Computed values

HISS predicts that a substitutional carbon defect (C_Si) near the SiO<sub>2</sub>-on-SiC interface (4H polytype, (1-100) plane) (4-fold C-coordinated site in 4H-SiC, 5.6 Å away from interface 2) (remark: one site in one model; shallow levels aren't counted) has a stable net charge throughout the forbidden gap of the 4H polytype of SiC of 0.00 e.